Compound	Space group	System	Theory	Net spin moment of the cell [μB]	Largest spin moment on one atom [μB]
I₃K₂Rb	P3̄m1, no. 164	V(Rb)⁰, supercell of 24 atoms	r2SCAN+D3(BJ)-ATM	0.916	0.115